Crystal	System	Functional	Remark	Common logarithm of the net per-site reaction rate in s⁻¹ at 150 °C, competition from other reactions ignored	Common logarithm of the net per-site reaction rate in s⁻¹ at 250 °C, competition from other reactions ignored	Common logarithm of the net per-site reaction rate in s⁻¹ at 350 °C, competition from other reactions ignored
OH-terminated amorphous SiO₂ (4.1 OH nm⁻²)	reaction O-H* + HfCpCl3 → O-Hf(C5H5)Cl2* + HCl (HfCpCl3 = trichloro(cyclopentadienyl)hafnium) at a full inhibitor layer of acetic acid (bound by AcOH + OH* → C2H3O2* + H2O; 3.4 per nm²), less one molecule per cell,, 1.45 nm² supercell, gas pressure 10 Pa	transition-state theory on optB88-vdW//r2SCAN+rVV10	not checked against measurements; one patch of a glass that a learned potential made; the slab has a lower form; with estimated vibrations	4.0	3.4	2.8